DFT results

1. InSe(0001) (P6_3/mmc) on a CdS(111)A (F-43m) substrate: r2SCAN+rVV10 work of separation 0.37 J/m², shortest distance across 3.03 Å, interface dipole -0.39 eV
2. IrO2(110) (P4_2/mnm) on an In2Si2O7(010) (C2/m) substrate: r2SCAN+rVV10 (remark: this method failed a lab check: work of separation) work of separation 1.02 J/m²
3. Fm-3m Pd(110) on P-62m TaN(10-11): r2SCAN+rVV10 work of separation 3.51 J/m², shortest distance across 1.95 Å, contact potential 0.86 eV
4. BaMg2Bi2(10-11) (P-3m1) on a Zr3GeO8(103) (I-42m) substrate: r2SCAN+rVV10 work of separation 1.71 J/m², shortest distance across 1.95 Å, interface dipole -1.38 eV
5. LaZn(111) (Pm-3m) on a MoSi2(110) (I4/mmm) substrate: r2SCAN+rVV10 work of separation 2.65 J/m², shortest distance across 2.45 Å, contact potential -0.87 eV
6. B13C2(0001) (R-3m) on a MgMoN2(0001) (P6_3/mmc) substrate: r2SCAN+rVV10 (remark: this method failed a lab check: work of separation) work of separation 3.70 J/m²
7. Al(111) (Fm-3m) on a Ba2HfS4(001) (I4/mmm) substrate: r2SCAN+rVV10 (remark: this method failed a lab check: work of separation) work of separation 0.70 J/m²
8. Ta2O5(110) (C2/c) on a SrTiO3(100) (Pm-3m) substrate: r2SCAN+rVV10 work of separation 1.75 J/m², shortest distance across 1.78 Å, interface dipole 0.10 eV
9. Ti2AlC(0001) (P6_3/mmc) on a HfO2(111) (Fm-3m) substrate: r2SCAN+rVV10 (remark: this method failed a lab check: work of separation) work of separation 2.19 J/m²
10. BaNbO3(100) (Pm-3m) on a ZrSiO4(110) (I4_1/amd) substrate: r2SCAN+rVV10 (remark: this method failed a lab check: work of separation) work of separation 1.16 J/m²
11. MgTe2(100) (Pa-3) on a SrIn2O4(001) (Pnma) substrate: r2SCAN+rVV10 work of separation 0.97 J/m², shortest distance across 1.94 Å, interface dipole 1.04 eV
12. P4/nmm SnO(001) on P-1 HfZrO4(001) [baddeleyite (001)]: r2SCAN+rVV10 work of separation 0.83 J/m², shortest distance across 2.94 Å, interface dipole -0.78 eV
13. MgGeP2(110) (I-42d) on a ZnSiAs2(110) (I-42d) substrate: r2SCAN+rVV10 work of separation 1.88 J/m², shortest distance across 2.24 Å, interface dipole -0.30 eV
14. Ga2O3(0001) (R-3c) on a HfS2(0001) (P-3m1) substrate: r2SCAN+rVV10 work of separation 0.44 J/m², shortest distance across 2.70 Å, interface dipole 0.62 eV
15. In(101) (I4/mmm) on a Ho2O2Se(0001) (P-3m1) substrate: r2SCAN+rVV10 (remark: this method failed a lab check: work of separation) work of separation 0.53 J/m²
16. Fe(100) (Im-3m) on a NiO(100) (Fm-3m) substrate: r2SCAN+rVV10 (remark: this method failed a lab check: work of separation) work of separation 3.26 J/m²